BiS6Sb3 (P21/m, No. 11), arsenic replacing antimony (As_Sb) (site 1 of 3), x_As = 5.56% | HSE06 | unit cell dimension a 11.52 Å | b-axis lattice constant 3.851 Å | lattice parameter c 11.98 Å | average distance from the impurity site to the 3 nearest atoms 2.314 Å | relative change in mean atomic volume -0.332 %
CuIr2O6 (P42/mnm, No. 136), (100) surface plane, 4.5 Å thin film | SOGGA | density of states N(E) averaged over approximately EF ± 0.2 eV 0.723 states/eV per atom